Q: What does DFT-HSE06 give for indium at the hafnium position (In_Hf) in t-HfO₂?
A: The displacement of In from the lattice site in charge state +1 is 0.14 Å.

Task: estimate the DD-RSH-CAM result for In on Nb's site in ferroelectric LiNbO3 (space group R3c) (remark: this charge state isn't settled).
Answer: displacement of In from the lattice site in charge state +1 0.24 Å